Computed values

CoTaHf3Zr (Imm2, No. 44) / DFT-PBEsol / density of states within about 0.4 eV of the Fermi level: 1.076 states/eV per atom / largest spin moment on one atom: 0.222 μB / energy of mixing from ZrHf4Co and ZrTa4Co in the P4/mmm structure: 15.83 meV/atom
PdTi, film with its surfaces parallel to the (100) planes, roughly 11 Å in thickness, outermost Pd sites occupied by Pt / MS-B86bl / density of states within about 0.2 eV of the Fermi level: 0.964 states/eV per atom
SnZr2Pb3O9 (Cm, No. 8) / AM05 (remark: doubtful) / mean electron mass: 0.37 electron masses
Sn2ZrHf2S10 (Cm, No. 8), isolated sheet, 2 monolayers / r²SCAN+rVV10 / hole mass (harmonic mean over directions): 0.433 m_e
ordered Sc0.875In0.125N (Pmmm, No. 47), C-on-N substitution (site 2 of 5), 1 out of 16 / r²SCAN+D3(BJ)-ATM (remark: doubtful: the moment doesn't fit the electron count, so bands are partly filled on this k-mesh) / net spin moment of the cell: 0.543 μB / largest spin moment on one atom: 0.244 μB
Cd2ZnTe3 (C2) / PET-MAD-S 1.6 (machine-learned potential) / shear modulus (Hill average): 16.36 GPa / Young's modulus (Hill average): 43.28 GPa / Poisson's ratio (Hill average): 0.323 / longitudinal speed of sound in a polycrystal: 3.320 km/s / transverse speed of sound in a polycrystal: 1.697 km/s / elastic Debye temperature: 176.8 K
Co3Ir4Ru (P4/mmm, No. 123), (110) surface, slab thickness = 3.7 Å / r²SCAN+rVV10 / net moment: 1.22 μB per atom
LaCsTe2 (R-3m, No. 166), (11-20) surface, slab thickness = 9.4 Å / DFT-r2SCAN / electron affinity: 2.38 eV
TaHfSe2Te2 (P-1, No. 2) / optPBE-vdW / density of states within about 0.4 eV of the Fermi level: 0.483 states/eV per atom
NbZr3Hf (P-1, No. 2) / DFT-r2SCAN / density of states within about 0.2 eV of the Fermi level: 1.168 states/eV per atom
PdTi2S6 (P-1, No. 2) / optB88-vdW (remark: doubtful) / hole mass (harmonic mean over directions): 1.040 m_e
Hf2Ir (I4/mcm) / LAK / density of states within about 0.4 eV of the Fermi level: 0.799 states/eV per atom
CuCo2Y5 (Fmmm, No. 69), neutral antisite Cu on the Co sublattice, 32-atom host supercell / DFT-PBEsol (remark: doubtful: it relaxed to a cell whose proportions differ from the given one's by over 8%) / density of states within about 0.4 eV of the Fermi level: 1.083 states/eV per atom
Ta2ZrMgO8 (P2, No. 3), P-on-O substitution (site 2 of 4), 1 out of 16 / N12 / net spin moment of the cell: 1 μB / largest spin moment on one atom: 0.278 μB
SnSr2F8 (C2/m, No. 12) / PBEsol0 / theoretical widest gap near the Fermi level: 7.566 eV / theoretical gap between filled and empty levels: 7.566 eV
AlNiSc2 (P4/mmm, No. 123), (110) surface, slab thickness = 9.1 Å / HSEsol / density of states within about 0.2 eV of the Fermi level: 0.632 states/eV per atom